First-principles data

| Crystal | Space group | Functional | Result |
|---|---|---|---|
| BaAg2P2 | I4/mmm | r2SCAN | mean atoms-in-molecules (AIM) charge on Ba 1.33 e; mean atoms-in-molecules (AIM) charge on Ag 0.06 e; mean atoms-in-molecules (AIM) charge on P -0.73 e |
| AcFe3(BO3)4 | R32 | r2SCAN+U | mean atoms-in-molecules (AIM) charge on Fe 2.02 e; mean atoms-in-molecules (AIM) charge on Ac 2.37 e; mean atoms-in-molecules (AIM) charge on B 2.42 e; mean atoms-in-molecules (AIM) charge on O -1.51 e |